crystal, symmetry, functional, remark, result
Nb5Si3, P63/mcm, DFT-r2SCAN, -, crystal elongation from the Wulff construction 1; Wulff shape flatness 1.26; surface area fraction of the dominant form on the equilibrium crystal shape 29 %; weighted surface energy of the Wulff shape 2.22 J m-2; energy of formation of a 5 nm nanocrystal -0.352 eV per atom; equilibrium morphology sphericity 0.97
Sn4As3, R-3m, r2SCAN+rVV10, -, crystal elongation from the Wulff construction 1; Wulff shape flatness 1.12; surface area fraction of the dominant form on the equilibrium crystal shape 26 %; weighted surface energy of the Wulff shape 0.579 J m-2; energy of formation of a 5 nm nanocrystal 0.026 eV per atom; equilibrium morphology sphericity 0.95
Li6Bi2O7, P21/c, DFT-r2SCAN, -, crystal elongation from the Wulff construction 1.08; Wulff shape flatness 1.032; surface area fraction of the dominant form on the equilibrium crystal shape 53 %; weighted surface energy of the Wulff shape 0.41 J m-2; energy of formation of a 5 nm nanocrystal -1.643 eV per atom; equilibrium morphology sphericity 0.86
CaAl2O4, P21/m, r2SCAN+rVV10, -, crystal elongation from the Wulff construction 1.21; Wulff shape flatness 1.033; surface area fraction of the dominant form on the equilibrium crystal shape 25 %; weighted surface energy of the Wulff shape 1.46 J m-2; energy of formation of a 5 nm nanocrystal -3.271 eV per atom; equilibrium morphology sphericity 0.88
wurtzite-stannite Ag2HgSnSe4, -, r2SCAN+rVV10, -, crystal elongation from the Wulff construction 1.4; Wulff shape flatness 1.272; weighted surface energy of the Wulff shape 0.33 J m-2; energy of formation of a 5 nm nanocrystal -0.186 eV per atom; equilibrium morphology sphericity 0.87
MnPd5Sb, P4/mmm, DFT-r2SCAN, -, crystal elongation from the Wulff construction 1; Wulff shape flatness 1.052; surface area fraction of the dominant form on the equilibrium crystal shape 46 %; weighted surface energy of the Wulff shape 1.36 J m-2; energy of formation of a 5 nm nanocrystal -0.251 eV per atom; equilibrium morphology sphericity 0.95
Hf3CN2, Immm, DFT-r2SCAN, -, crystal elongation from the Wulff construction 1.01; Wulff shape flatness 1.019; weighted surface energy of the Wulff shape 1.81 J m-2; energy of formation of a 5 nm nanocrystal -1.486 eV per atom; equilibrium morphology sphericity 0.82
LaVO3, Pnma, DFT-r2SCAN, -, crystal elongation from the Wulff construction 1.03; Wulff shape flatness 1.028; weighted surface energy of the Wulff shape 1.33 J m-2; energy of formation of a 5 nm nanocrystal -3.159 eV per atom; equilibrium morphology sphericity 0.92
RuRh2, I4/mmm, DFT-r2SCAN, -, crystal elongation from the Wulff construction 1; Wulff shape flatness 1.1; weighted surface energy of the Wulff shape 2.60 J m-2; energy of formation of a 5 nm nanocrystal 0.285 eV per atom; equilibrium morphology sphericity 0.94
cubic perovskite BaMoO3, Pm-3m, DFT-r2SCAN, -, crystal elongation from the Wulff construction 1; Wulff shape flatness 1; weighted surface energy of the Wulff shape 1.351 J m-2; energy of formation of a 5 nm nanocrystal -2.503 eV per atom; equilibrium morphology sphericity 0.97
LaSeF, P63/mmc, DFT-r2SCAN, -, crystal elongation from the Wulff construction 1.2; Wulff shape flatness 1; surface area fraction of the dominant form on the equilibrium crystal shape 40 %; weighted surface energy of the Wulff shape 0.68 J m-2; energy of formation of a 5 nm nanocrystal -3.233 eV per atom; equilibrium morphology sphericity 0.95
CaSc2Cu4Si4, Immm, DFT-r2SCAN, -, crystal elongation from the Wulff construction 1.02; Wulff shape flatness 1.05; surface area fraction of the dominant form on the equilibrium crystal shape 36 %; weighted surface energy of the Wulff shape 1.468 J m-2; energy of formation of a 5 nm nanocrystal -0.395 eV per atom; equilibrium morphology sphericity 0.95
GeSi2O6, C2/c, DFT-r2SCAN, -, crystal elongation from the Wulff construction 1.59; Wulff shape flatness 1.929; surface area fraction of the dominant form on the equilibrium crystal shape 80 %; weighted surface energy of the Wulff shape 0.88 J m-2; energy of formation of a 5 nm nanocrystal -2.449 eV per atom
Cu2GeTe3, Imm2, r2SCAN+rVV10, -, crystal elongation from the Wulff construction 1.05; Wulff shape flatness 1.05; weighted surface energy of the Wulff shape 0.49 J m-2; energy of formation of a 5 nm nanocrystal 0.005 eV per atom; equilibrium morphology sphericity 0.95
In8As7N, F-43m, r2SCAN+rVV10, -, crystal elongation from the Wulff construction 1; Wulff shape flatness 1; surface area fraction of the dominant form on the equilibrium crystal shape 100 %; weighted surface energy of the Wulff shape 0.636 J m-2; energy of formation of a 5 nm nanocrystal -0.109 eV per atom; equilibrium morphology sphericity 0.91
GaSb, -, DFT-r2SCAN, -, crystal elongation from the Wulff construction 1; Wulff shape flatness 1; weighted surface energy of the Wulff shape 0.582 J m-2; energy of formation of a 5 nm nanocrystal -0.102 eV per atom; equilibrium morphology sphericity 0.94
SrNiGa3, I4mm, DFT-r2SCAN, -, crystal elongation from the Wulff construction 1; Wulff shape flatness 1; surface area fraction of the dominant form on the equilibrium crystal shape 48 %; weighted surface energy of the Wulff shape 0.97 J m-2; energy of formation of a 5 nm nanocrystal -0.315 eV per atom; equilibrium morphology sphericity 0.96
K2VS2F, P-3m1, DFT-r2SCAN, -, crystal elongation from the Wulff construction 1.066; Wulff shape flatness 1; weighted surface energy of the Wulff shape 0.30 J m-2; energy of formation of a 5 nm nanocrystal -1.804 eV per atom
Mn5Si3-type Y5Si3, -, DFT-r2SCAN, -, crystal elongation from the Wulff construction 1; Wulff shape flatness 1.25; surface area fraction of the dominant form on the equilibrium crystal shape 25 %; weighted surface energy of the Wulff shape 1.31 J m-2; energy of formation of a 5 nm nanocrystal -0.534 eV per atom; equilibrium morphology sphericity 0.97
SrAl2O4, P21/c, DFT-r2SCAN, -, crystal elongation from the Wulff construction 1.041; Wulff shape flatness 1.15; surface area fraction of the dominant form on the equilibrium crystal shape 20 %; weighted surface energy of the Wulff shape 1.47 J m-2; energy of formation of a 5 nm nanocrystal -3.168 eV per atom; equilibrium morphology sphericity 0.95
Sc4AsTe3, Cmmm, r2SCAN+rVV10, -, crystal elongation from the Wulff construction 1.07; Wulff shape flatness 1.02; surface area fraction of the dominant form on the equilibrium crystal shape 68 %; weighted surface energy of the Wulff shape 0.605 J m-2; energy of formation of a 5 nm nanocrystal -1.282 eV per atom
Nb3AsTe3, P63/m, DFT-r2SCAN, -, crystal elongation from the Wulff construction 1; Wulff shape flatness 1.01; surface area fraction of the dominant form on the equilibrium crystal shape 78 %; weighted surface energy of the Wulff shape 0.669 J m-2; energy of formation of a 5 nm nanocrystal -0.504 eV per atom; equilibrium morphology sphericity 0.93
SrGa2O4, P21/c, DFT-r2SCAN, with most of the surface rearranged, crystal elongation from the Wulff construction 1.06; Wulff shape flatness 1.15; surface area fraction of the dominant form on the equilibrium crystal shape 20 %; weighted surface energy of the Wulff shape 1.23 J m-2; energy of formation of a 5 nm nanocrystal -2.321 eV per atom; equilibrium morphology sphericity 0.952
Cu3Cl4, I-42m, DFT-r2SCAN, -, crystal elongation from the Wulff construction 1; Wulff shape flatness 1.036; surface area fraction of the dominant form on the equilibrium crystal shape 33 %; weighted surface energy of the Wulff shape 0.19 J m-2; energy of formation of a 5 nm nanocrystal -0.661 eV per atom; equilibrium morphology sphericity 0.96
monoclinic HfO2, P21/c, DFT-r2SCAN, -, crystal elongation from the Wulff construction 1.05; Wulff shape flatness 1.12; surface area fraction of the dominant form on the equilibrium crystal shape 48 %; weighted surface energy of the Wulff shape 1.40 J m-2; energy of formation of a 5 nm nanocrystal -3.666 eV per atom; equilibrium morphology sphericity 0.893
CdIn2SiAs4, I-42m, r2SCAN+rVV10, -, crystal elongation from the Wulff construction 1; Wulff shape flatness 1.03; surface area fraction of the dominant form on the equilibrium crystal shape 63 %; weighted surface energy of the Wulff shape 0.741 J m-2; energy of formation of a 5 nm nanocrystal -0.114 eV per atom; equilibrium morphology sphericity 0.92
Ag2GaBS4, I-4, r2SCAN+rVV10, -, crystal elongation from the Wulff construction 1.32; Wulff shape flatness 1; surface area fraction of the dominant form on the equilibrium crystal shape 75 %; weighted surface energy of the Wulff shape 0.54 J m-2; energy of formation of a 5 nm nanocrystal -0.399 eV per atom; equilibrium morphology sphericity 0.90
CaZrPd2, P4/mmm, DFT-r2SCAN, -, crystal elongation from the Wulff construction 1; Wulff shape flatness 1.16; surface area fraction of the dominant form on the equilibrium crystal shape 27 %; weighted surface energy of the Wulff shape 1.128 J m-2; energy of formation of a 5 nm nanocrystal -0.503 eV per atom; equilibrium morphology sphericity 0.94
YScS2, R-3m, DFT-r2SCAN, -, crystal elongation from the Wulff construction 1; Wulff shape flatness 1; surface area fraction of the dominant form on the equilibrium crystal shape 100 %; weighted surface energy of the Wulff shape 0.62 J m-2; energy of formation of a 5 nm nanocrystal -2.061 eV per atom; equilibrium morphology sphericity 0.81
CsGaS2-mC16, C2/c, r2SCAN+rVV10, -, crystal elongation from the Wulff construction 2.67; Wulff shape flatness 1.14; surface area fraction of the dominant form on the equilibrium crystal shape 38 %; weighted surface energy of the Wulff shape 0.26 J m-2; energy of formation of a 5 nm nanocrystal -1.185 eV per atom; equilibrium morphology sphericity 0.81
Hf7SiO16, P1, r2SCAN+rVV10, -, crystal elongation from the Wulff construction 1.08; Wulff shape flatness 1.03; surface area fraction of the dominant form on the equilibrium crystal shape 20 %; equilibrium morphology sphericity 0.915
Ni2SnSe3, P-3m1, r2SCAN+rVV10, with most of the surface rearranged, crystal elongation from the Wulff construction 1; Wulff shape flatness 1.44; surface area fraction of the dominant form on the equilibrium crystal shape 29 %; weighted surface energy of the Wulff shape 0.646 J m-2; energy of formation of a 5 nm nanocrystal -0.269 eV per atom; equilibrium morphology sphericity 0.93